crystal	symmetry	case	method	remark	result
HCOO on Ir(111) with 7.8 preadsorbed CO per nm²	-	1.03 nm² cell	r2SCAN+rVV10//rev-vdW-DF2	the same calculation in rev-vdW-DF2 missed its lab check on clean surfaces	formation energy w.r.t. H2O(g) + CH4(g) + H2(g) 1.28 eV; ΔΔE_ads vs. clean surface (positive = weaker binding) 0.15 eV
SiO2 on (110) silicon	-	Si atom (bonded to 2 O at 1.61 to 1.62 Å and 2 Si at 2.30 to 2.33 Å; bonded to the added O; 1.1 Å into the Si from the interface) at interstitial O (charge 0; 0.7 Å into the Si from the interface) in a stack	DFT-HSE06	one small model of the interface	ground-state IAO charge of Si 1.01 e
HfZrO4	Pc	complex of a Sc dopant on a Hf site and a La dopant on a Hf site (Sc_Hf–La_Hf), polar orthorhombic phase, Hf and Zr in alternate (001) planes, charge -1, spin 1/2, about C1 symmetry, nucleus: O with 2 Hf at 2.05 to 2.15 Å and 1 Zr at 2.15 Å, 4.55 Å from the atom with the most spin	r2SCAN on HSE06 geometries	this charge is never the stable one	eQV_zz/h at the ¹⁷O nucleus 1.32 MHz; Voronoi atomic spin population ρ 0.035 electrons
cubic Y2O3	Ia-3	diffusion of interstitial Mn, path: the lowest for long-range travel, charge +2	DFT-PBEsol	not checked against measurements	migration energy ΔEm 0.62 eV
Rh	Fm-3m	vacancy-assisted Y migration, on Rh's site, paired with a vacancy of Rh	optB86b-vdW on r2SCAN geometries	not checked against measurements	migration barrier in all three dimensions 1.81 eV; highest saddle-point energy for solute jumps, relative to the most stable solute–vacancy pair 0.44 eV; binding energy of the solute–vacancy pair (positive values mean binding) 0.51 eV
NbSi2	P6222	freestanding [10-10]-oriented nanowire, 0.58 nm in diameter,, 15 atoms per repeat, as Nb5Si10, 300 K, current along the wire	RPBE on rescaled r2SCAN geometries	not checked against measurements; partly reconstructed from the ideal cut	ballistic conductance G with a rigid -0.2 eV shift of the Fermi level 0.103 G₀; ballistic conductance G with a rigid -0.1 eV shift of the Fermi level 0.839 G₀; ballistic conductance G with a rigid +0.1 eV shift of the Fermi level 0.752 G₀; ballistic conductance G with a rigid +0.2 eV shift of the Fermi level 1.00 G₀
CoSi2	Fm-3m	(111) cleavage through a layer of substitutional Ni on Co sites, fluorite-type structure, 2.05 Ni per nm² or 1 per 4 primitive cells of the plane, neutral cell, cut between atomic planes 1.53 Å apart, with Si outermost on both sides	DFT-r2SCAN	-	traction at a rigid opening displacement of 0.25 Å 26.9 GPa; traction at a rigid opening displacement of 0.45 Å 30.4 GPa; traction at a rigid opening displacement of 0.65 Å 27.5 GPa; traction at a rigid opening displacement of 0.9 Å 21.7 GPa; traction at a rigid opening displacement of 1.4 Å 8.56 GPa; traction at a rigid opening displacement of 2.2 Å 1.99 GPa
Co(0001) surface carrying 19.0 adsorbed chlorine atoms per nm², with no termination before adsorption	-	removal of one surface atom as CoCl3(g), 0.63 nm² cell	RPBE//r2SCAN+rVV10	not checked against measurements; a lower structure may exist; a rebuilt layer, which a real surface needn't reach; an upper bound; its electronic state is in doubt	E_removal (easiest site found, any ligands from the surface) 0.68 eV
a-GaZnO (Ga:Zn = 1:2)	-	Zn atom (neighbours O at 1.90, 1.95 and 2.06 Å; H at 1.66 Å; nearest metal Zn at 2.92 Å; 1.66 Å from the defect) at interstitial H (charge -1; as H on metal; nearest metals Zn at 1.7 Å, Ga at 1.7 Å, Zn at 2.7 Å, Zn at 3.0 Å and Zn at 3.1 Å)	LAK on r2SCAN geometries	such values missed their lab check; a learned potential made the glass; usually not the lowest form at this charge; the sign means little, as η is near 1	⁶⁷Zn quadrupole coupling constant (C_Q) 16.1 MHz; asymmetry parameter η of the electric field gradient tensor 0.99
4H-SiC	-	complex of an O dopant on a C site and a Ge dopant on a Si site (O_C–Ge_Si), in its lowest form at each charge	DFT-HSE06	not checked against measurements	shift of the defect formation energy on -1.5% hydrostatic volume change, q = +1, Fermi level pinned at the valence band maximum 79 meV; shift of the defect formation energy on +1.5% hydrostatic volume change, q = +1, Fermi level pinned at the valence band maximum -78 meV; ΔE_form (-2% biaxial strain, (001) plane, q = +1, EF at VBM) 309 meV; ΔE_form (+2% biaxial strain, (001) plane, q = +1, EF at VBM) -192 meV; E_form(ε = -1%) − E_form(ε = 0), uniaxial σ ∥ [100], q = +1, EF = EV, lowest-energy orientation 56 meV; E_form(ε = +1%) − E_form(ε = 0), uniaxial σ ∥ [100], q = +1, EF = EV, lowest-energy orientation -53 meV
amorphous-phase ZrO2	-	reaction Zr-O + H2S → Zr-SH + H-O of one molecule with one Zr-O bond, at one 2.13 Å bond picked as typical, with the attacked Zr bonded to 7 O, and the leaving O to 3 Zr at angles of 123° and 127° to the bond	PBE0-D3(BJ) on r2SCAN+rVV10 geometries	the same calculation in r2SCAN+rVV10 missed its lab check on reaction energies; a learned potential made the glass; other bonds change too; the search is unsure in glasses with a metal; the molecule splits at another bond first; the attacked bond doesn't fully break	ΔEr with respect to the isolated gas molecule and the empty glass host (exothermic if < 0) 0.60 eV
clean GaN(10-10)	-	surface N atom (bonded to Ga, and to C of the adsorbate; 1.9 Å above the adsorbate-free surface's top heavy atom) beside reacted W(CO)6 (split into C6O5W (on Ga and N) and O (on Ga)), coverage 1.01 per nm²	PBEsol ΔSCF on r2SCAN+rVV10 geometries	its lab check passed, but had no case like this; other products may be lower	binding energy Eb of the nitrogen 1s level with respect to the vacuum level of the surface without adsorbates (calibrated to one measured line) 403.23 eV; N 1s BE shift from the substrate signal 1.15 eV